amorphous InGaZnO4, O atom (bonded to 1 In, 1 Ga and 2 Zn; 3.00 Å from the defect) at an O vacancy holding one H (charge +1; as H on metal; the missing O was bonded to 1 In, 1 Ga and 1 Zn; nearest metals Ga at 2.0 Å, In at 2.3 Å, Zn at 2.5 Å, Ga at 2.8 Å and Ga at 3.2 Å)
functional: LAK on r²SCAN geometries
remark: such values missed their lab check; a learned potential made the glass
quadrupole coupling C_Q of ¹⁷O: -2.86 MHz